According to r²SCAN, S substituting for O (1-fold site) in BaTiV2O8 (P-3m1) (1 in 24) has a theoretical widest band gap in the vicinity of the Fermi level of 2.102 eV and a theoretical electronic gap between occupied and empty levels of 2.102 eV.
According to EV93, Ca substituting for Mg in MgAuCuO4 (Imma) (1 in 4) has a theoretical widest band gap in the vicinity of the Fermi level of 0.369 eV and a theoretical electronic gap between occupied and empty levels of 0.162 eV.
At the r²SCAN level, the (101̄0) surface plane of Hf₂TiAl₃ (P6₃/mmc, no. 194) (9.2 Å film) shows an E_surf of 1.8 J m⁻².
At the GGA-PBEsol level, Zr₄ZnSb (P4/mcc, no. 124) shows a bulk modulus B0 of 113 GPa.